DFT results

At the harmonic transition-state theory on rev-vdW-DF2 level, the reaction BHN(C(CH3)(NCH3))(CH3)* → Me-amd* + BH* on Ir(111) (Me-amd: N,N'-dimethylacetamidinate) (remark: this method missed its lab check on barriers) shows a log10 k_fwd (s⁻¹) at 200 °C of 8.2, a log10 k_fwd (s⁻¹) at 300 °C of 9.4, a log10 k_fwd (s⁻¹) at 400 °C of 10.2 and a log₁₀(k_−1/s⁻¹), reverse step, per site with θ = 1 for each reacting adsorbate, T = 300 °C of 8.5.

According to r2SCAN with HSE06 band edges, As on Li's site in ferroelectric LiTaO3 [R3c] (with the pure elements as reservoirs) (remark: not checked against measurements) has a formation energy (EF = Eg/2) of 3.02 eV and a most stable charge state with the Fermi level at midgap of 4 e.

According to transition-state theory on rev-vdW-DF2//r2SCAN+rVV10 (no better than guessing on published processes), the initial uptake of MoO2Cl2 after the inhibitor 3-hexyne (100 Pa; a layer with a one-molecule gap in each cell wherever it stays) on bare C54-TiSi2(001) versus amorphous HfO2 with 6.7 OH per nm² (precursor at 10 Pa) (remark: this method missed its lab check on sticking probabilities; first steps on ideal surfaces, not a film's selectivity; one patch of a glass that a learned potential made; the slab has a lower form; this approach missed its lab check on selectivity; uptake on TiSi2(001) may be too high) has a log₁₀(r(TiSi2(001))/r(HfO2)), T = 250 °C of 0.0, a log₁₀(r(TiSi2(001))/r(HfO2)), T = 400 °C of 0.1 and a log₁₀(r(TiSi2(001))/r(HfO2)), T = 550 °C of 0.4.

At the r2SCAN-D4//ωB97X-D3(BJ) level, the gas-phase dissociative ionization e⁻ + ReO2F2 → ReOF2⁺ + O + 2 e⁻ (remark: not checked against measurements; a ground state's spin is unsure) shows a thermodynamic threshold energy at 0 K of 15.51 eV.

According to RPBE//rev-vdW-DF2, an adlayer of CH2CHCHCH2 on Ru(10-15) (1.35 nm² cell) has an E_ads per adsorbate at 0.7 nm⁻² (average, negative = bound) of -2.03 eV, an E_ads per adsorbate at 1.5 nm⁻² (average, negative = bound) of -1.86 eV, an E_ads per adsorbate at 2.2 nm⁻² (average, negative = bound) of -1.44 eV, an E_ads per adsorbate at 3.0 nm⁻² (average, negative = bound) of -1.02 eV, an E_ads per adsorbate at 3.7 nm⁻² (average, negative = bound) of -0.65 eV and an E_ads per adsorbate at 4.4 nm⁻² (average, negative = bound) of -0.26 eV.

According to rev-vdW-DF2, GeH4 on the bare tantalum (110) surface (coverage 0.81 per nm², reacted: split into GeH (on Ta) and 3 × H (on Ta), 3 Ge-H bonds opened) has a shortest bond length between an Ge atom of the adsorbate and an Ta atom of the surface of 2.58 angstrom.

At the LDA level, polar orthorhombic (Pca21) ZrO2 with Mn on 3.12% of the cation sites and compensating vacancies on 1.56% of the O sites (stress-free, one quasi-random Zr31MnO63 cell) (remark: not checked against measurements) shows a lattice parameter a of 5.206 angstrom, a b-axis lattice constant of 5.013 angstrom and a unit-cell dimension along the c axis of 5.042 angstrom.

According to HSE06, N_O in free-standing monolayer BiOCl (remark: a further charge may be stable) has a stable charge state at midgap Fermi level of -1 e, a largest stable q (signed) of 2 e and a lowest thermodynamically stable charge state of -1 e.

According to rev-vdW-DF2//r2SCAN+rVV10, MoOCl4 adsorbed on a full inhibitor layer of trimethoxy(propyl)silane (bound by Si(nPr)(OMe)3 → SiC5H13O2* + CH2O* + ½ H2; 2.0 per nm²) on bare W(110) surface (1.48 nm² of surface per supercell) (remark: not checked against measurements; the adsorbed precursor is ionized, so this holds only at about one per cell) has an energy change on adsorption of the intact molecule (negative if bound) of -2.47 eV.

According to transition-state theory on HSE06-D3(BJ)//r2SCAN+rVV10, tricarbonyl(cycloheptatriene)molybdenum adsorbed on a full inhibitor layer of acetylacetone (enol) (bound by Hacac + OH* → C5H7O2* + H2O; 3.6 per nm²), less one molecule per cell, on amorphous Al2O3 with 7.2 OH per nm² (1.11 nm² cell) (remark: not checked against measurements; one patch of a glass that a learned potential made; the slab has a lower form; with estimated vibrations) has an Arrhenius Ea for molecular desorption at 250 °C of 0.62 eV, a decadic logarithm of the molecular desorption rate constant in s⁻¹ at 150 °C of 10.5, a decadic logarithm of the molecular desorption rate constant in s⁻¹ at 250 °C of 12.0 and a decadic logarithm of the molecular desorption rate constant in s⁻¹ at 350 °C of 12.9.

According to r2SCAN+rVV10, monoclinic P21/c ZrO2 co-doped with Al (12.5%) and Nb (12.5%) on the cation sublattice (0 GPa, Zr24Al4Nb4O64 quasirandom supercell, single configuration) (remark: not checked against measurements) has a total energy relative to the ferroelectric orthorhombic phase (Pca21) of -40.3 meV per formula unit.

According to r2SCAN+rVV10, polar orthorhombic (Pca21) ZrO2 with Bi on 18.8% of the cation sites and compensating vacancies on 4.69% of the O sites (stress-free, one quasi-random Zr26Bi6O61 cell, lowest unconstrained path found for polarization reversal in 32 formula units) (remark: a more distorted form of the stress-free polar phase is lower) has a volume per cation site at the transition state of 35.31 Å3 and a calculated bandgap (at the transition state) of 2.60 eV.

According to r2SCAN ΔSCF, a Zn atom (neighbours O at 1.98, 2.00 and 2.12 Å; H at 1.62 Å; nearest metal In at 3.02 Å; 1.62 Å from the defect) at an O vacancy holding one H (charge +1; as H on metal; the missing O was bonded to 3 In and 1 Zn; nearest metals In at 1.9 Å, Zn at 2.0 Å, In at 2.5 Å, In at 3.1 Å and Zn at 3.5 Å) in amorphous In-Ga-Zn oxide (In:Ga:Zn = 4:2:3) (remark: not checked against measurements; a learned potential made the glass; without the cell's charged background, about 0.2 eV higher per unit of positive charge) has a Zn 2p chemical shift in binding energy, referenced to the average of all Zn sites in the defect-free film of 0.48 eV.

According to scalar-relativistic r2SCAN, a single gas-phase pair of neutral Zr and Ru atoms (lowest electronic state found, unrestricted calculation) has an excess of α over β electrons at an interatomic distance of 0.9 Å of 0.00, an excess of α over β electrons at an interatomic distance of 1 Å of 0.00, an excess of α over β electrons at an interatomic distance of 1.1 Å of 0.00, an excess of α over β electrons at an interatomic distance of 1.2 Å of 0.00, an excess of α over β electrons at an interatomic distance of 1.8 Å of 0.00 and an excess of α over β electrons at an interatomic distance of 2 Å of 0.00.

At the HSE06//r2SCAN+rVV10 level, Si0.5Ge0.5(100), with OH on each dimer's Si and H on its Ge, on alternate sides of the row, after replacing 2.4 OH per nm² by F (1.23 nm² cell) (remark: one random arrangement of the alloy; r2SCAN+rVV10 missed its lab check on level shifts) shows a change in vacuum level on surface modification, aligned to the potential in the slab interior of 0.70 eV.

According to r2SCAN, V_O–H complex with a single H in low-density a-InGaZnO4 (density 5.53 g/cm³) (+1 charge state, H–In bond lengths 1.91 Å and 1.96 Å, shortest H···O distance 2.85 Å) (remark: a learned potential made the glass; this method's wavenumbers just missed their lab check) has an ω_max of H (harmonic) of 1364 1/cm and a Bader charge of H of -0.44 e.